First-principles data

| crystal | space group | system | functional | result |
|---|---|---|---|---|
| Mg2Cu3Si-type Mn2Co3Ge | - | -1.5% (11-20) biaxial strain | PBEsol+DMFT | largest lasting moment of a d shell in the paramagnet 3.571 μB; largest instantaneous moment of a d shell 3.724 μB |
| Mg2TiO4 | Imma | -0.8% biaxial strain in the (010) plane | DFT-PBEsol | volume 10.6 Å³ per atom |
| Pt2 S6 Zr1 | No. 12 | - | HSE06+D3 | calculated smallest direct gap 1.973 eV |
| F2 Mn2 O1 Se2 Sr2 | No. 139 | collinear AFM, moments changing sign from one (101) plane to the next | DFT-PBEsol | volume 17.2 Å³ per atom |
| Co4NiPd3 | R-3m | - | AM05 | net magnetic moment 1.10 μB per atom |
| Ga1 Mg2 Zr1 | No. 139 | with the lattice vectors of ZrIn2Ga | HISS+SOC | density of states within about 0.2 eV of the Fermi level 0.668 states/eV per atom; mean Fermi velocity 4.500 10⁵ m/s |
| Al2 Ga1 P3 | No. 156 | uniaxially strained by -1.6% along [0001] | DFT-r2SCAN | lattice constant a 3.877 Å; lattice constant c 9.312 Å; density 2.967 g/cm³; mean distance to the nearest neighbour 2.347 Å; shortest distance from P to its first shell of neighbours 2.344 Å; longest distance from P to its first shell of neighbours 2.365 Å |
| C7H4BrNS | No. 4 | - | evGW0@r²SCAN | calculated smallest direct gap 4.979 eV |